Within HSE06 hybrid DFT, a Si–Al defect pair ($\mathrm{Si_{Hf}}$–$\mathrm{Al_{Si}}$) in tetragonal HfSiO$_{4}$ (space group I4$_{1}$/amd) (most stable geometry for each charge state) (remark: the pair may not be bound; not checked against measurements) is found to have a relaxation volume in charge state -3 with the Fermi level at the valence band maximum of 17.3 Å3, a relaxation volume in charge state -3 with the Fermi level at the conduction band minimum of 5.4 Å3, a linear strain dependence of the formation energy under in-plane biaxial tension on (001), defect charge -3, Fermi level pinned at the valence band edge of -240 meV/%, a rate of change of the formation energy with uniaxial-stress tensile strain along [100], q = -3, Fermi energy at the valence band edge, lowest value over orientations of -120 meV/% and a max ∂E$_{form}$/∂ε for [100] uniaxial stress, tension positive, maximum taken over orientations, charge state q = -3, ε$_{F}$ = VBM of -109 meV/%. A Re atom occupying a Si lattice site ($\mathrm{Re_{Si}}$) in α-quartz SiO$_{2}$ (space group P3$_{2}$21) (charge 0, spin 1/2, about C2 symmetry, nucleus: Si with 4 O at 1.61 to 1.62 Å, 3.11 Å from the atom with the most spin, mean of 2 alike) was studied in DD-PBE0 on HSE06 geometries (remark: the isotropic part lacks core polarization), where its ²⁹Si isotropic hf coupling (A$_{xx}$ + A$_{yy}$ + A$_{zz}$)/3 equals -19.0 MHz and its anisotropic part b of the silicon-29 hyperfine interaction (where A∥ = a + 2b) equals -1.71 MHz. Within rev-vdW-DF2, CH$_{3}$CH$_{2}$OH(a) → CH$_{3}$CH$_{2}$O(a) + H(a) on Ru(0001) precovered with 1.3 2,3-dimethylbutadiene/nm² (1.59 nm² cell, dmbd: 2,3-dimethylbutadiene) is found to have a d(O–H) at the transition state for the bond being cleaved of 1.41 angstrom, a magnitude of the imaginary frequency at the transition state in the rigid-slab approximation of 1167 cm^-1, a q$_{ads}$(TS), net Bader charge of -0.39 e and a ΔZPE‡ (forward) of -0.23 eV. A substitutional Pd impurity ($\mathrm{Pd_{Ge}}$) in Ge-I (using measured cell parameters, net charge -2) was studied in r2SCAN meta-GGA (remark: the ground state's spin is unsure), where its average Bader charge of 3 Ge atoms 2.4 Å from the defect center (lower-valued of 2 types at that distance) equals 0.12 e, its partial charge q from Bader analysis of one Ge atom 2.4 Å away from the defect center, the higher in signed value of 2 types there equals 0.20 e, its mean Bader charge on 2 Ge atoms at 3.8 Å from the defect centre equals -0.01 e, its mean Bader charge on 2 Ge atoms at 3.9 Å from the defect centre equals 0.00 e, its mean Bader charge on 5 Ge atoms at 4.0 Å from the defect centre equals -0.01 e and its mean Bader charge on 3 Ge atoms at 4.1 Å from the defect centre equals -0.02 e. InGaZnO4 (R3m) with B on 11.1% of the Ga sites (1.4×10²¹ cm⁻³) (crystal with Ga and Zn in separate layers, periodic array of neutral dopants, at the undoped r2SCAN lattice, site symmetry m, no spin-orbit coupling) was studied in LAK on r²SCAN geometries (remark: not checked against measurements; another form is close in energy, and other methods may prefer it), where its computed HOMO–LUMO gap of the doped supercell over the sampled k-points equals 1.628 eV. Within r2SCAN meta-GGA, a Ga atom (bonded to 5 O; to 4 O without the defect; 3.53 Å from the defect) at interstitial H (charge -1; as H on metal; nearest metals Ga at 1.5 Å, Ga at 2.4 Å, Ga at 3.1 Å, Ga at 3.2 Å and Ga at 3.3 Å) in amorphous Ga2O3 (remark: such values missed their lab check; a learned potential made the glass; usually not the lowest form at this charge) is found to have a quadrupole interaction constant C_Q of the ⁷¹Ga nucleus of -14.4 MHz and a η$_{Q}$ of 0.49. Within HSE06 hybrid DFT, a W–S defect pair ($\mathrm{W_{Hf}}$–$\mathrm{S_{O}}$) in monoclinic HfO$_{2}$ (space group P2$_{1}$/c) (charge 0, spin 1, on the O site with 3 Hf at a mean 2.08 Å, about C1 symmetry, nucleus: S with 1 W at 2.28 Å and 2 Hf at 2.39 to 2.53 Å, part of the defect, 2.28 Å from the atom with the most spin) is found to have a C$_{Q}$(³³S) of 8.02 MHz, a quadrupolar asymmetry parameter η$_{Q}$ of 0.71, a spin density integrated over the atom's Voronoi cell of 0.057 electrons, a PAW-sphere s spin population of the atom of -0.002 electrons, an atomic p spin population ρ$_{p}$ (PAW sphere) of -0.005 electrons and a d contribution to the site's PAW-sphere spin magnetisation of 0.016 electrons. Within HSE06 hybrid DFT, Au on Ta's site in ferroelectric LiTaO3 (space group R3c) (remark: a charge may not be stable) is found to have an emission FWHM at 300 K for electron capture in charge state -1 of 0.77 eV.